formula; system; method; remark; transition level above valence band of In0.5Ga0.5As (0/-1) [eV]
an As dangling bond (backed by one Al, one Ga and one In) with added S near the interface of Al2O3 on As-terminated In0.5Ga0.5As(001); 0.8 Å into the In0.5Ga0.5As from interface 2, the lower As-terminated (001) face of In0.5Ga0.5As against Al2O3; DFT-HSE06; "one site in one model; a lower structure may be missing; the passivant also bonds to other atoms; a nearby site is lower; a lower state of another sort isn't counted; this method missed its lab check"; 0.13